[N12] MoPO4 (space group Cmcm, #63), manganese substitutional on molybdenum (Mn_Mo), 1/8 substitution (remark: not the ground state; doubtful: the moment doesn't fit the electron count, so bands are partly filled on this k-mesh): net spin moment of the cell = 24.78 μB, largest spin moment on one atom = 4.463 μB
[GGA-PBEsol] actinium scandium oxide AcScO3 (space group Imma, #74), strontium substitutional on actinium (Sr_Ac), 1/8 substitution (remark: doubtful: the moment doesn't fit the electron count, so bands are partly filled on this k-mesh): net spin moment of the cell = 0.774 μB, largest spin moment on one atom = 0.058 μB